First-principles data

Crystal  Space group  Case  Method  Theoretical band gap [eV]
ZrTeFI  P1  -  HSE06+D3  1.48
Zn₄InAlO₇  P6₃/mmc  uniaxial strain ε = -2.4% along [11̄00]  LAK  1.94
ordered Hg₀.₂Cd₀.₈Se₀.₄Te₀.₆  R3m  in the HgZn₄Se₂Te₃ lattice  HSE06  1.07
Cd4ZnSe5  I-4  -  SCAN0  2.41
K₂PbCd₂Te₄  C2/m  uniaxial strain ε = -2% along [100]  HSE06  1.82
CuGeOS  P4/nmm  -  rev-vdW-DF2  0.00
ordered Ta₀.₂₅Nb₀.₇₅S₂  Imm2  at 3 gigapascals  rev-vdW-DF2  0.00
Hg₃GeO₄  P1  biaxially strained by +1.5% in the (100) plane  r2SCANh  2.75